DFT results

Ra2Ca2Sb2O (I4/mmm, No. 139); r²SCAN+rVV10; me* (DOS): 0.30 mₑ; 300 K effective density of conduction-band states NC: 4.1e+18 cm^-3; energy distance from the lowest conduction band to the next: 0.93 eV; hole effective mass mp*: 0.30 mₑ; density of states effective mass of holes: 0.73 mₑ; effective density of states at the valence band edge at 300 K: 1.6e+19 cm^-3
HfTe6Cl6 (Pbcm); r²SCAN+rVV10; me* (DOS): 5.7 mₑ; 300 K effective density of conduction-band states NC: 3.4e+20 cm^-3; energy distance from the lowest conduction band to the next: 0.00 eV; hole effective mass mp*: 2.1 mₑ; density of states effective mass of holes: 4.3 mₑ; effective density of states at the valence band edge at 300 K: 2.3e+20 cm^-3
BaMnS2 (Pnma); r²SCAN+rVV10; me* (DOS): 0.76 mₑ; 300 K effective density of conduction-band states NC: 1.7e+19 cm^-3; gap to the next-higher conduction band in the same spin channel: 0.29 eV; hole effective mass mp*: 2.2 mₑ; density of states effective mass of holes: 3.8 mₑ; effective density of states at the valence band edge at 300 K: 1.9e+20 cm^-3
CsRb2Pb2Br7 (C2/m, No. 12); r²SCAN+rVV10; me* (DOS): 0.94 mₑ; 300 K effective density of conduction-band states NC: 2.3e+19 cm^-3; energy distance from the lowest conduction band to the next: 0.00 eV; hole effective mass mp*: 0.34 mₑ; density of states effective mass of holes: 0.63 mₑ; effective density of states at the valence band edge at 300 K: 1.3e+19 cm^-3
Ba2CdNpS5 (Cmc2_1, No. 36); r²SCAN+rVV10; me* (DOS): 7.9 mₑ; 300 K effective density of conduction-band states NC: 5.5e+20 cm^-3; gap to the next-higher conduction band in the same spin channel: 0.00 eV; separation between Ec↑ and Ec↓: 0.79 eV; hole effective mass mp*: 3.1 mₑ; density of states effective mass of holes: 2.6 mₑ
C6H5BF2O2 (P21/c); r²SCAN+rVV10; me* (DOS): 4.9 mₑ; 300 K effective density of conduction-band states NC: 2.7e+20 cm^-3; energy distance from the lowest conduction band to the next: 0.00 eV; hole effective mass mp*: 4.1 mₑ; density of states effective mass of holes: 6.3 mₑ; effective density of states at the valence band edge at 300 K: 4e+20 cm^-3
Rb2Tl3NpS6 (C2/m); r²SCAN+rVV10; me* (DOS): 29 mₑ; 300 K effective density of conduction-band states NC: 3.9e+21 cm^-3; energy distance from the lowest conduction band to the next: 0.28 eV; hole effective mass mp*: 1.9 mₑ; density of states effective mass of holes: 3.9 mₑ; effective density of states at the valence band edge at 300 K: 1.9e+20 cm^-3
Mn3In2Sb3O14 (C2/m, No. 12); r²SCAN+U; me* (DOS): 0.27 mₑ; 300 K effective density of conduction-band states NC: 3.5e+18 cm^-3; gap to the next-higher conduction band in the same spin channel: 0.87 eV; separation between Ec↑ and Ec↓: 0.01 eV; hole effective mass mp*: 2.8 mₑ; density of states effective mass of holes: 1.8 mₑ
Cs2AgCl3 (Pnma, No. 62); r²SCAN+rVV10; me* (DOS): 0.47 mₑ; 300 K effective density of conduction-band states NC: 8.1e+18 cm^-3; energy distance from the lowest conduction band to the next: 0.50 eV; hole effective mass mp*: 6.3 mₑ; density of states effective mass of holes: 6.0 mₑ; effective density of states at the valence band edge at 300 K: 3.7e+20 cm^-3
NaBa4F10 (C2/m, No. 12); r2SCAN meta-GGA; me* (DOS): 2.6 mₑ; 300 K effective density of conduction-band states NC: 1.1e+20 cm^-3; hole effective mass mp*: 15 mₑ; density of states effective mass of holes: 31 mₑ; effective density of states at the valence band edge at 300 K: 4.2e+21 cm^-3; energy separation to the next valence band of the same spin: 0.00 eV
CaSnF6 (P312, No. 149); r2SCAN meta-GGA; me* (DOS): 0.73 mₑ; 300 K effective density of conduction-band states NC: 1.6e+19 cm^-3; energy distance from the lowest conduction band to the next: 3.94 eV; hole effective mass mp*: 36 mₑ; density of states effective mass of holes: 36 mₑ; effective density of states at the valence band edge at 300 K: 5.4e+21 cm^-3
LaMoO4Br (Pc, No. 7); r2SCAN meta-GGA; me* (DOS): 5.6 mₑ; 300 K effective density of conduction-band states NC: 3.3e+20 cm^-3; energy distance from the lowest conduction band to the next: 0.02 eV; hole effective mass mp*: 1.2 mₑ; density of states effective mass of holes: 2.1 mₑ; effective density of states at the valence band edge at 300 K: 7.4e+19 cm^-3
RbTlSnBr4 (I4mm, No. 107); r²SCAN+rVV10; me* (DOS): 1.1 mₑ; 300 K effective density of conduction-band states NC: 3e+19 cm^-3; energy distance from the lowest conduction band to the next: 0.00 eV; hole effective mass mp*: 0.15 mₑ; density of states effective mass of holes: 0.58 mₑ; effective density of states at the valence band edge at 300 K: 1.1e+19 cm^-3
Ba2U2O7 (Imma); r²SCAN+U; me* (DOS): 3.2 mₑ; 300 K effective density of conduction-band states NC: 1.4e+20 cm^-3; gap to the next-higher conduction band in the same spin channel: 0.13 eV; separation between Ec↑ and Ec↓: 0.16 eV; density of states effective mass of holes: 19 mₑ; effective density of states at the valence band edge at 300 K: 2.1e+21 cm^-3
Na2Y2UTe6 (C2/m, No. 12); r²SCAN+rVV10; me* (DOS): 5.5 mₑ; 300 K effective density of conduction-band states NC: 3.2e+20 cm^-3; gap to the next-higher conduction band in the same spin channel: 0.07 eV; hole effective mass mp*: 2.7 mₑ; density of states effective mass of holes: 4.1 mₑ; effective density of states at the valence band edge at 300 K: 2.1e+20 cm^-3
Ca2PbI6 (R-3m); r²SCAN+rVV10; me* (DOS): 0.64 mₑ; 300 K effective density of conduction-band states NC: 1.3e+19 cm^-3; energy distance from the lowest conduction band to the next: 0.70 eV; hole effective mass mp*: 2.8 mₑ; density of states effective mass of holes: 5.6 mₑ; effective density of states at the valence band edge at 300 K: 3.3e+20 cm^-3
Cr3SeI6Br (P3m1, No. 156); r²SCAN+U+rVV10; me* (DOS): 2.3 mₑ; 300 K effective density of conduction-band states NC: 8.9e+19 cm^-3; gap to the next-higher conduction band in the same spin channel: 0.03 eV; separation between Ec↑ and Ec↓: 1.67 eV; hole effective mass mp*: 1.8 mₑ; density of states effective mass of holes: 3.3 mₑ
C6H8ClN3O2 (P2_1/c, No. 14); r²SCAN+rVV10; me* (DOS): 15 mₑ; 300 K effective density of conduction-band states NC: 1.4e+21 cm^-3; energy distance from the lowest conduction band to the next: 0.00 eV; hole effective mass mp*: 6.0 mₑ; density of states effective mass of holes: 5.8 mₑ; effective density of states at the valence band edge at 300 K: 3.5e+20 cm^-3
TlHgRuCl6 (C2); r²SCAN+rVV10; me* (DOS): 3.7 mₑ; 300 K effective density of conduction-band states NC: 1.8e+20 cm^-3; gap to the next-higher conduction band in the same spin channel: 0.02 eV; separation between Ec↑ and Ec↓: 1.15 eV; hole effective mass mp*: 2.0 mₑ; density of states effective mass of holes: 1.1 mₑ
phenakite-type LiGaSiO4; r2SCAN meta-GGA; me* (DOS): 0.49 mₑ; 300 K effective density of conduction-band states NC: 8.6e+18 cm^-3; energy distance from the lowest conduction band to the next: 2.17 eV; hole effective mass mp*: 8.8 mₑ; density of states effective mass of holes: 9.6 mₑ; effective density of states at the valence band edge at 300 K: 7.5e+20 cm^-3
rubidium hexafluoroplumbate(IV) (P-3m1, No. 164); r2SCAN meta-GGA; me* (DOS): 1.0 mₑ; 300 K effective density of conduction-band states NC: 2.5e+19 cm^-3; hole effective mass mp*: 9.9 mₑ; density of states effective mass of holes: 24 mₑ; effective density of states at the valence band edge at 300 K: 3e+21 cm^-3; E(VB) − E(VB−1): 0.00 eV
BaYAuTe3 (Pnma, No. 62); r²SCAN+rVV10; me* (DOS): 1.0 mₑ; 300 K effective density of conduction-band states NC: 2.7e+19 cm^-3; energy distance from the lowest conduction band to the next: 0.00 eV; hole effective mass mp*: 0.38 mₑ; density of states effective mass of holes: 0.46 mₑ; effective density of states at the valence band edge at 300 K: 7.9e+18 cm^-3
C9H9N3O5 (P2_1, No. 4); r²SCAN+rVV10; me* (DOS): 15 mₑ; 300 K effective density of conduction-band states NC: 1.5e+21 cm^-3; energy distance from the lowest conduction band to the next: 0.00 eV; hole effective mass mp*: 5.1 mₑ; density of states effective mass of holes: 5.4 mₑ; effective density of states at the valence band edge at 300 K: 3.1e+20 cm^-3
Tl2CuRhBr6 (Fm-3m); r²SCAN+rVV10; me* (DOS): 0.74 mₑ; 300 K effective density of conduction-band states NC: 1.6e+19 cm^-3; energy distance from the lowest conduction band to the next: 2.15 eV; hole effective mass mp*: 0.84 mₑ; density of states effective mass of holes: 6.7 mₑ; effective density of states at the valence band edge at 300 K: 4.3e+20 cm^-3
Na4Pu3SbS8 (R-3m, No. 166); r2SCAN meta-GGA; me* (DOS): 16 mₑ; 300 K effective density of conduction-band states NC: 1.5e+21 cm^-3; gap to the next-higher conduction band in the same spin channel: 0.00 eV; separation between Ec↑ and Ec↓: 0.50 eV; density of states effective mass of holes: 22 mₑ; effective density of states at the valence band edge at 300 K: 2.6e+21 cm^-3
Pb4Zr3TiO12 (Pm); r2SCAN meta-GGA; me* (DOS): 4.3 mₑ; 300 K effective density of conduction-band states NC: 2.3e+20 cm^-3; energy distance from the lowest conduction band to the next: 0.07 eV; hole effective mass mp*: 0.81 mₑ; density of states effective mass of holes: 1.3 mₑ; effective density of states at the valence band edge at 300 K: 3.8e+19 cm^-3
Sr4PdO6 (R-3c, No. 167); r2SCAN meta-GGA; me* (DOS): 6.4 mₑ; 300 K effective density of conduction-band states NC: 4e+20 cm^-3; energy distance from the lowest conduction band to the next: 0.00 eV; hole effective mass mp*: 2.0 mₑ; density of states effective mass of holes: 2.0 mₑ; effective density of states at the valence band edge at 300 K: 6.9e+19 cm^-3
K3Fe2Se4 (Pnma, No. 62); r²SCAN+rVV10; me* (DOS): 6.1 mₑ; 300 K effective density of conduction-band states NC: 3.7e+20 cm^-3; gap to the next-higher conduction band in the same spin channel: 0.00 eV; hole effective mass mp*: 17 mₑ; density of states effective mass of holes: 10 mₑ; effective density of states at the valence band edge at 300 K: 8e+20 cm^-3
Tl2CuCdBr6 (I4/m, No. 87); r²SCAN+rVV10; me* (DOS): 4.2 mₑ; 300 K effective density of conduction-band states NC: 2.2e+20 cm^-3; gap to the next-higher conduction band in the same spin channel: 2.48 eV; hole effective mass mp*: 2.2 mₑ; density of states effective mass of holes: 4.1 mₑ; effective density of states at the valence band edge at 300 K: 2e+20 cm^-3
SrCa2MnCl8 (P2/m, No. 10); r²SCAN+U+rVV10; me* (DOS): 2.3 mₑ; 300 K effective density of conduction-band states NC: 8.5e+19 cm^-3; gap to the next-higher conduction band in the same spin channel: 0.04 eV; separation between Ec↑ and Ec↓: 0.12 eV; hole effective mass mp*: 5.5 mₑ; density of states effective mass of holes: 6.5 mₑ
manganese(III) arsenate (P2_1/c, No. 14); r²SCAN+U; me* (DOS): 1.1 mₑ; 300 K effective density of conduction-band states NC: 2.9e+19 cm^-3; gap to the next-higher conduction band in the same spin channel: 0.38 eV; separation between Ec↑ and Ec↓: 1.76 eV; hole effective mass mp*: 4.5 mₑ; density of states effective mass of holes: 3.6 mₑ
Ra3SeO6 (R-3, No. 148); r2SCAN meta-GGA; me* (DOS): 0.38 mₑ; 300 K effective density of conduction-band states NC: 5.8e+18 cm^-3; energy distance from the lowest conduction band to the next: 1.76 eV; hole effective mass mp*: 7.7 mₑ; density of states effective mass of holes: 26 mₑ; effective density of states at the valence band edge at 300 K: 3.3e+21 cm^-3